Calculated properties

Zn₂Ba₂AsSbF₂ (P4mm) was studied in HSE06, where its calculated smallest direct gap equals 0.520 eV.

Within r2SCAN, anhydrous phase B (Mg₁₄Si₅O₂₄) is found to have a calculated smallest direct gap of 5.778 eV.

Si₈H₁₉AlCl₂N₂ (P2₁) was studied in DD-RSH-CAM+SOC, where its calculated smallest direct gap equals 6.233 eV.

Sc₄As₂Se₃ (C2/m) (+3% [010] uniaxial strain) was studied in HSE06, where its calculated smallest direct gap equals 1.216 eV, its energy relative to the unstrained cell equals 6.506 meV/atom and its uniaxial stress, positive in tension equals 3.008 GPa.